Simulation summary

Q: What does HSE06 give for the Al_Sn–Al_Sn center in rutile tin(IV) oxide [No. 136] (ground-state configuration in each charge state) (remark: the supercell may bias an open shell's anisotropy; not checked against measurements)?
A: The ε(0/-1) − E_VBM at ΔV/V = -1.5% (hydrostatic) is 0.613 eV, the ε(0/-1) − E_VBM at ΔV/V = +1.5% (hydrostatic) is 0.651 eV, the (0/-1) charge transition level above the VBM at -2% biaxial strain in the (001) plane is 0.627 eV, the (0/-1) charge transition level above the VBM at +2% biaxial strain in the (001) plane is 0.651 eV, the thermodynamic transition level (0/-1) relative to the valence band maximum, uniaxial stress along [100] giving -1% strain, energetically preferred orientation is 0.636 eV and the thermodynamic transition level (0/-1) relative to the valence band maximum, uniaxial stress along [100] giving +1% strain, energetically preferred orientation is 0.639 eV.